DFT results

With HSE, we obtain for a complex of Si on the Hf site and Si on the Hf site in o-hafnium(IV) oxide [Pca21, orthorhombic] (charge -1, spin 1/2, about C1 symmetry, nucleus: O with 1 Si at 1.65 Å and 2 Hf at 2.19 to 2.21 Å, 1.65 Å from the atom with the most spin) (remark: this charge is never the stable one; the electron may be partly the host's own) a ¹⁷O A_iso of -71.3 MHz, an axial component of the ¹⁷O hyperfine tensor, (A∥ − A_iso)/2 of -12.0 MHz, a nuclear quadrupole coupling constant of ¹⁷O of 3.31 MHz, an EFG asymmetry parameter η of 0.83, an integrated spin magnetization in the atom's Voronoi volume of 0.072 electrons and a s-orbital spin population in the atom's PAW sphere of 0.008 electrons.
With DD-PBE0 on HSE06 geometries, we obtain for a complex of C on the O site and Zr on the Al site in sapphire (aluminum(III) oxide) (charge 0, spin 1/2, about C1 symmetry, nucleus: O with 4 Al at 1.85 to 2.01 Å, 2.66 Å from the atom with the most spin) a ¹⁷O A_iso of -15.1 MHz, an axial component of the ¹⁷O hyperfine tensor, (A∥ − A_iso)/2 of -5.34 MHz, a nuclear quadrupole coupling constant of ¹⁷O of 2.79 MHz and an integrated spin magnetization in the atom's Voronoi volume of 0.032 electrons.
With HSE, we obtain for Sn on the Zr site in m-zirconium(IV) oxide (charge -1, spin 1/2, about C1 symmetry, nucleus: O with 3 Zr at 2.13 to 2.23 Å and 1 Sn at 2.34 Å, 2.34 Å from the atom with the most spin) (remark: this charge is never the stable one) a ¹⁷O A_iso of -50.2 MHz, an axial component of the ¹⁷O hyperfine tensor, (A∥ − A_iso)/2 of -7.16 MHz, a nuclear quadrupole coupling constant of ¹⁷O of -1.02 MHz, an EFG asymmetry parameter η of 0.36, an integrated spin magnetization in the atom's Voronoi volume of 0.061 electrons and a s-orbital spin population in the atom's PAW sphere of 0.006 electrons.
With HSE, we obtain for Y on the Zr site in ordered Hf0.5Zr0.5O2 [Pc, monoclinic] (polar orthorhombic phase, Hf and Zr in alternate (001) planes, charge 0, spin 1/2, about C1 symmetry, nucleus: O with 2 Hf at 2.11 to 2.16 Å, 1 Y at 2.38 Å and 1 O at 2.39 Å, with the most spin) (remark: a lower, rearranged state exists) a ¹⁷O A_iso of -49.5 MHz, an axial component of the ¹⁷O hyperfine tensor, (A∥ − A_iso)/2 of -102 MHz, a nuclear quadrupole coupling constant of ¹⁷O of -11.2 MHz, an EFG asymmetry parameter η of 0.13, an integrated spin magnetization in the atom's Voronoi volume of 0.660 electrons and a s-orbital spin population in the atom's PAW sphere of 0.011 electrons.